With DFT (r2SCAN), we obtain for Ag₅BS₄ in Pmmn, no. 59 a u_rms(Ag) along a at 298 K of 0.150 Å, a square root of the b-axis mean-square displacement of Ag at 298 K of 0.154 Å, an rms displacement of Ag along c at 298 K of 0.135 Å, a u_rms(B) along a at 298 K of 0.100 Å, a square root of the b-axis mean-square displacement of B at 298 K of 0.105 Å and an rms displacement of B along c at 298 K of 0.105 Å.